Formula; Case; Functional; ¹⁷O principal hyperfine coupling constant (smallest in magnitude) [MHz]; Principal component of A(¹⁷O) with the second-largest magnitude [MHz]; Largest-magnitude principal value of the ¹⁷O hyperfine tensor [MHz]; Core contribution to the ¹⁷O Fermi contact term [MHz]
alpha-quartz silica; Fᵢ, charge 0, spin 1/2, about C1 symmetry, nucleus: O with 2 Si at 1.68 to 2.04 Å, with the most spin; DFT-HSE06; 73.9; 75.0; -303; 106